DFT results

[PBE] Hg₄SSeTe₂ (#25) (remark: doubtful): formation energy per atom = 0.00 eV/atom